Compound; Symmetry; Method; Volume per atom [Å³ per atom]
Ca4Ag3Au; P4/mmm, tetragonal; DFT-r2SCAN; 24.6
SrRh3As2; C2/m, monoclinic; DFT-r2SCAN; 17.5
Ca8Bi3Sb3; C2, monoclinic; r²SCAN+rVV10; 30.7
CaMg3In2; C2/m, monoclinic; DFT-r2SCAN; 25.1
Mg3Pd4In2; P-3m1, trigonal; DFT-r2SCAN; 17.0
La2NiRu; Amm2, orthorhombic; DFT-r2SCAN; 23.1
C12H21N2NaS; P-1, triclinic; r²SCAN+rVV10; 8.8
AcAl3(BO3)4; R32, rhombohedral; DFT-r2SCAN; 9.5